When Al₅PBi₂Sb₂ (R3m) (biaxially strained by +1.6% in the (0001) plane) is calculated with DFT-PBEsol (remark: without LO-TO splitting), the top zone-centre optical mode is 405 cm⁻¹.
When ZrSi₂O₆ (C2/m) is calculated with DFT-r2SCAN, the ρ is 4.604 g cm⁻³, the average nearest-neighbor distance is 1.776 angstrom, the unit cell dimension a is 8.920 angstrom, the cell length b is 3.449 angstrom, the lattice constant c is 6.442 angstrom and the β (conventional cell) is 117.7 °.
When HfSnGe2O8 (Pmmm) is calculated with DFT-r2SCAN, the orientationally averaged effective hole mass (harmonic average) is 1.541 m_0.
When Pd₂CoAu (P4/mmm) is calculated with optB86b-vdW, the electronic density of states near the Fermi level (within about 0.2 eV) is 0.914 states/eV per atom, the average Fermi velocity is 3.395 10⁵ m/s, the spin polarisation of the electronic states near the Fermi level is -66.48 % and the largest on-site spin moment is 2.002 μB.